Computed values

Ga₆SbBi₅ (Pmm2) by r2SCAN meta-GGA -> formation enthalpy -0.05 eV atom⁻¹
TaW₂MoS₈ (Pmm2) by rev-vdW-DF2 -> formation enthalpy -1.04 eV atom⁻¹